According to r²SCAN, Al1 Fe3 Te2 in P63/mmc has a bulk modulus B0 of 28 GPa.

According to LDA, CaHf3B8 in P6/mmm has a bulk modulus B0 of 227 GPa.

At the r²SCAN level, Nb5 S4 in I4/m shows a bulk modulus B0 of 143 GPa.

According to r²SCAN, Co2 Fe3 Ni1 Si2 in Amm2 has a bulk modulus B0 of 189 GPa.